Calculated properties

r2SCAN+rVV10 predicts that K2MgBr4 (I4/mmm) has a net magnetic moment μ of 0.00 μB per atom.

r2SCAN meta-GGA gives Rh5Si3 (Pbam) a net magnetic moment μ of 0.00 μB per atom.

r2SCAN+rVV10 predicts that SrO (Pm-3m) has a net magnetic moment μ of 0.00 μB per atom.

r2SCAN meta-GGA gives TmCoGe (Pnma) (remark: 4f moments left out) a net magnetic moment μ of 0.00 μB per atom.

r2SCAN+rVV10 gives CdPo (F-43m) a net magnetic moment μ of 0.00 μB per atom.

HSE06 hybrid DFT gives AlSiCN (P3m1) a net magnetic moment μ of 0.00 μB per atom.

r2SCAN meta-GGA gives Mg16Cr7N24Te (Pm) (remark: the magnetic order is undecided) a net magnetic moment μ of 0.17 μB per atom.

DFT-LDA gives Zr4AlC3 (P6_3/mmc) a net magnetic moment μ of 0.00 μB per atom.

r2SCAN meta-GGA predicts that KCeS2 (R-3m) (remark: the magnetic order is undecided) has a net magnetic moment μ of 0.25 μB per atom.

r2SCAN meta-GGA predicts that Pr2Ni2In (P4/mbm) (remark: 4f moments left out) has a net magnetic moment μ of 0.00 μB per atom.

r2SCAN+D4 predicts that GeSbSe (C2/m) has a net magnetic moment μ of 0.00 μB per atom.

r2SCAN meta-GGA predicts that Mn2Co3Al (Cmmm) has a net magnetic moment μ of 1.34 μB per atom.

r2SCAN+rVV10 predicts that Ga2SnI8 (C2/m) has a net magnetic moment μ of 0.00 μB per atom.

r2SCAN+rVV10 predicts that FeZrI6 (P-31c) has a net magnetic moment μ of 0.00 μB per atom.

r2SCAN meta-GGA gives NaLa2IrO6 (P2_1/c) a net magnetic moment μ of 0.00 μB per atom.

r2SCAN meta-GGA gives LaNbSi (P4/nmm) a net magnetic moment μ of 0.00 μB per atom.

r2SCAN meta-GGA predicts that Ti3W2Re3 (Immm) has a net magnetic moment μ of 0.00 μB per atom.

r2SCAN meta-GGA predicts that Pt15CuSi8 (I-4m2) has a net magnetic moment μ of 0.00 μB per atom.

r2SCAN meta-GGA gives Fe6AlSn (P4/mmm) a net magnetic moment μ of 1.90 μB per atom.

r2SCAN+rVV10 gives UTiNb2O10 (Fddd) a net magnetic moment μ of 0.00 μB per atom.

r2SCANh predicts that Lu7ScTa8O32 (C2) has a net magnetic moment μ of 0.00 μB per atom.

HSE06 hybrid DFT predicts that SrAg2GeSe4 (I222) has a net magnetic moment μ of 0.00 μB per atom.

r2SCAN+rVV10 predicts that Tm2MgSe4 (Fd-3m) (remark: 4f moments left out) has a net magnetic moment μ of 0.00 μB per atom.

r2SCAN+rVV10 gives monoclinic tantalum trisulphide a net magnetic moment μ of 0.00 μB per atom.